NdFeO3 (space group R-3c) was studied in r2SCAN (remark: 4f moments left out), where its maximum local magnetic moment equals 3.79 μ_B, its saturation magnetic polarisation J_s equals 0.00 T and its energy by which FM order is favored over the best competing order equals -326 meV per magnetic atom. As measured, NdFeO3 (Pnma) has a saturation magnetisation of 0.0062 T (orthoferrite, weak net moment). As measured, NdFeO3 (orthorhombic perovskite, Pnma) has an ordered moment of 4.6 μB (for Fe, neutron diffraction).